Relaxed structures from a DFT study of N2O adsorbed on bare Pd(111)

They can include metastable forms and reference structures, such as a clean host or a free molecule. Learned potentials proposed many of the starting structures, and made any amorphous part.

A slab (N2OPd64), relaxed in r2SCAN+rVV10 with the first 32 atoms held:
67
Lattice="11.0037 0 0 -5.5019 9.5295 0 0 0 24" pbc="T T F"
Pd 0 1.589 5
Pd 2.751 1.589 5
Pd 5.503 1.589 5
Pd 8.254 1.589 5
Pd -1.375 3.971 5
Pd 1.375 3.971 5
Pd 4.127 3.971 5
Pd 6.878 3.971 5
Pd -2.751 6.354 5
Pd 0 6.354 5
Pd 2.751 6.354 5
Pd 5.503 6.354 5
Pd -4.127 8.736 5
Pd -1.375 8.736 5
Pd 1.375 8.736 5
Pd 4.127 8.736 5
Pd 1.375 0.794 7.246
Pd 4.127 0.794 7.246
Pd 6.878 0.794 7.246
Pd 9.629 0.794 7.246
Pd 0 3.177 7.246
Pd 2.751 3.177 7.246
Pd 5.503 3.177 7.246
Pd 8.254 3.177 7.246
Pd -1.375 5.559 7.246
Pd 1.375 5.559 7.246
Pd 4.127 5.559 7.246
Pd 6.878 5.559 7.246
Pd -2.751 7.942 7.246
Pd 0 7.942 7.246
Pd 2.751 7.942 7.246
Pd 5.503 7.942 7.246
Pd 0.002 -0.001 9.48
Pd 5.504 0.001 9.476
Pd -1.371 2.382 9.475
Pd 1.375 2.384 9.476
Pd 4.127 2.381 9.478
Pd 6.88 2.381 9.479
Pd -2.75 4.763 9.476
Pd 0.003 4.776 9.497
Pd 2.754 4.763 9.478
Pd 5.504 4.765 9.479
Pd -4.124 7.148 9.476
Pd -1.364 7.141 9.496
Pd 1.368 7.14 9.496
Pd 4.126 7.147 9.476
Pd -2.75 9.527 9.475
Pd 2.753 9.527 9.475
Pd 0.011 1.579 11.736
Pd 2.762 1.582 11.736
Pd 5.513 1.586 11.735
Pd 8.265 1.582 11.733
Pd -1.375 3.948 11.728
Pd 1.395 3.949 11.729
Pd 4.14 3.963 11.736
Pd 6.885 3.963 11.735
Pd -2.76 6.347 11.725
Pd 2.78 6.347 11.729
Pd 5.513 6.347 11.736
Pd -4.117 8.73 11.74
Pd -1.375 8.747 11.725
Pd 1.396 8.746 11.727
Pd 4.14 8.731 11.736
Pd 0.01 6.348 11.818
N -0.107 6.424 13.976
N -0.767 6.84 14.797
O -1.457 7.275 15.645

A slab (N2OPd64), relaxed in r2SCAN+rVV10 with the first 32 atoms held:
67
Lattice="11.0037 0 0 -5.5019 9.5295 0 0 0 24" pbc="T T F"
Pd 0 1.589 5
Pd 2.751 1.589 5
Pd 5.503 1.589 5
Pd 8.254 1.589 5
Pd -1.375 3.971 5
Pd 1.375 3.971 5
Pd 4.127 3.971 5
Pd 6.878 3.971 5
Pd -2.751 6.354 5
Pd 0 6.354 5
Pd 2.751 6.354 5
Pd 5.503 6.354 5
Pd -4.127 8.736 5
Pd -1.375 8.736 5
Pd 1.375 8.736 5
Pd 4.127 8.736 5
Pd 1.375 0.794 7.246
Pd 4.127 0.794 7.246
Pd 6.878 0.794 7.246
Pd 9.629 0.794 7.246
Pd 0 3.177 7.246
Pd 2.751 3.177 7.246
Pd 5.503 3.177 7.246
Pd 8.254 3.177 7.246
Pd -1.375 5.559 7.246
Pd 1.375 5.559 7.246
Pd 4.127 5.559 7.246
Pd 6.878 5.559 7.246
Pd -2.751 7.942 7.246
Pd 0 7.942 7.246
Pd 2.751 7.942 7.246
Pd 5.503 7.942 7.246
Pd 0.002 -0.001 9.48
Pd 5.504 0.001 9.477
Pd -1.371 2.382 9.475
Pd 1.376 2.383 9.477
Pd 4.127 2.381 9.479
Pd 6.88 2.381 9.479
Pd -2.75 4.763 9.476
Pd 0.003 4.776 9.497
Pd 2.754 4.763 9.478
Pd 5.504 4.765 9.479
Pd -4.124 7.148 9.475
Pd -1.363 7.141 9.497
Pd 1.368 7.14 9.496
Pd 4.126 7.147 9.477
Pd -2.75 9.527 9.476
Pd 2.753 9.527 9.475
Pd 0.012 1.579 11.737
Pd 2.762 1.582 11.736
Pd 5.513 1.586 11.736
Pd 8.265 1.581 11.733
Pd -1.374 3.948 11.728
Pd 1.395 3.949 11.73
Pd 4.14 3.963 11.737
Pd 6.886 3.963 11.737
Pd -2.76 6.347 11.724
Pd 2.78 6.347 11.729
Pd 5.513 6.347 11.737
Pd -4.117 8.73 11.741
Pd -1.374 8.746 11.727
Pd 1.396 8.746 11.728
Pd 4.14 8.73 11.736
Pd 0.01 6.347 11.818
N -0.121 6.382 13.979
N -0.893 6.566 14.788
O -1.7 6.759 15.621

A slab (N2OPd64), relaxed in rev-vdW-DF2 with the first 32 atoms held:
67
Lattice="11.0752 0 0 -5.5376 9.5914 0 0 0 24.156" pbc="T T F"
Pd 0 1.599 5.033
Pd 2.769 1.599 5.033
Pd 5.539 1.599 5.033
Pd 8.308 1.599 5.033
Pd -1.384 3.997 5.033
Pd 1.384 3.997 5.033
Pd 4.154 3.997 5.033
Pd 6.923 3.997 5.033
Pd -2.769 6.395 5.033
Pd 0 6.395 5.033
Pd 2.769 6.395 5.033
Pd 5.539 6.395 5.033
Pd -4.154 8.793 5.033
Pd -1.384 8.793 5.033
Pd 1.384 8.793 5.033
Pd 4.154 8.793 5.033
Pd 1.384 0.799 7.293
Pd 4.154 0.799 7.293
Pd 6.923 0.799 7.293
Pd 9.692 0.799 7.293
Pd 0 3.198 7.293
Pd 2.769 3.198 7.293
Pd 5.539 3.198 7.293
Pd 8.308 3.198 7.293
Pd -1.384 5.595 7.293
Pd 1.384 5.595 7.293
Pd 4.154 5.595 7.293
Pd 6.923 5.595 7.293
Pd -2.769 7.994 7.293
Pd 0 7.994 7.293
Pd 2.769 7.994 7.293
Pd 5.539 7.994 7.293
Pd 2.765 0 9.535
Pd 5.535 0.004 9.536
Pd 8.304 0 9.534
Pd 11.073 0.002 9.54
Pd -1.385 2.4 9.535
Pd 1.38 2.401 9.536
Pd 4.15 2.4 9.538
Pd 6.92 2.4 9.539
Pd 2.767 4.797 9.537
Pd 5.535 4.799 9.539
Pd 8.302 4.796 9.536
Pd -4.155 7.197 9.535
Pd 4.148 7.196 9.536
Pd -0.002 4.81 9.558
Pd -1.375 7.189 9.56
Pd 1.371 7.189 9.558
Pd 0.002 1.595 11.808
Pd 2.77 1.598 11.807
Pd 5.539 1.602 11.807
Pd 8.309 1.597 11.804
Pd -1.394 3.979 11.797
Pd 1.395 3.98 11.799
Pd 4.157 3.994 11.808
Pd 6.92 3.994 11.807
Pd -2.788 6.394 11.796
Pd 2.789 6.394 11.799
Pd 5.539 6.394 11.807
Pd -4.154 8.793 11.811
Pd -1.393 8.809 11.796
Pd 1.395 8.809 11.797
Pd 4.157 8.793 11.807
Pd -0.002 6.395 11.903
N -0.079 6.435 14.043
N -0.692 6.739 14.956
O -1.334 7.058 15.902

A slab (N2OPd64), relaxed in vdW-DF2 with the first 32 atoms held:
67
Lattice="11.5682 0 0 -5.7841 10.0183 0 0 0 25.2312" pbc="T T F"
Pd 0 1.671 5.256
Pd 2.892 1.671 5.256
Pd 5.785 1.671 5.256
Pd 8.677 1.671 5.256
Pd -1.446 4.175 5.256
Pd 1.445 4.175 5.256
Pd 4.339 4.175 5.256
Pd 7.231 4.175 5.256
Pd -2.892 6.68 5.256
Pd 0 6.68 5.256
Pd 2.892 6.68 5.256
Pd 5.785 6.68 5.256
Pd -4.339 9.184 5.256
Pd -1.446 9.184 5.256
Pd 1.445 9.184 5.256
Pd 4.339 9.184 5.256
Pd 1.445 0.835 7.618
Pd 4.339 0.835 7.618
Pd 7.231 0.835 7.618
Pd 10.123 0.835 7.618
Pd 0 3.34 7.618
Pd 2.892 3.34 7.618
Pd 5.785 3.34 7.618
Pd 8.677 3.34 7.618
Pd -1.446 5.844 7.618
Pd 1.445 5.844 7.618
Pd 4.339 5.844 7.618
Pd 7.231 5.844 7.618
Pd -2.892 8.349 7.618
Pd 0 8.349 7.618
Pd 2.892 8.349 7.618
Pd 5.785 8.349 7.618
Pd 0 0 9.963
Pd 2.89 0 9.957
Pd 5.784 0.002 9.959
Pd 8.677 -0.001 9.959
Pd -1.445 2.506 9.959
Pd 1.444 2.506 9.96
Pd 4.337 2.505 9.961
Pd 7.23 2.505 9.962
Pd 0 5.018 9.973
Pd 2.893 5.009 9.96
Pd 5.784 5.011 9.962
Pd 8.675 5.009 9.959
Pd -4.338 7.516 9.958
Pd -1.438 7.509 9.974
Pd 1.438 7.509 9.973
Pd 4.336 7.515 9.96
Pd 0.008 1.663 12.33
Pd 2.9 1.665 12.33
Pd 5.792 1.667 12.331
Pd 8.685 1.665 12.329
Pd -1.445 4.16 12.323
Pd 1.461 4.159 12.323
Pd 4.349 4.168 12.33
Pd 7.237 4.169 12.33
Pd -2.897 6.674 12.32
Pd 2.912 6.674 12.324
Pd 5.793 6.675 12.33
Pd -4.33 9.179 12.333
Pd -1.445 9.192 12.317
Pd 1.459 9.19 12.322
Pd 4.348 9.18 12.33
Pd 0.01 6.673 12.387
N -0.08 6.755 14.964
N -0.796 7.388 15.587
O -1.562 8.066 16.211
